{"compound": "a-Al₂O₃ on a-SiO₂", "system": "O atom (bonded to 1 H at 1.00 Å and 2 Al at 1.77 to 1.80 Å; bonded to the added H; 1.2 Å into the amorphous Al2O3 from the interface) at interstitial H (charge +1; 0.4 Å into the amorphous Al2O3 from the interface) in a stack", "method": "HSE06 ΔSCF", "remark": "atoms' shifts narrowly missed their lab check; one small model of the interface", "change in the same atom's O 1s binding energy on introducing the defect [eV]": 3.76}
{"compound": "gaseous AlMe2(OAc)", "system": "name: (acetato)dimethylaluminium", "method": "ωB97X-D3(BJ)", "distance from central Al to ligand C [angstrom]": 1.946, "distance from central Al to ligand O [angstrom]": 1.923, "angle subtended at Al by two C atoms [°]": 125, "angle C-Al-O [°]": 112, "angle subtended at Al by two O atoms [°]": 69}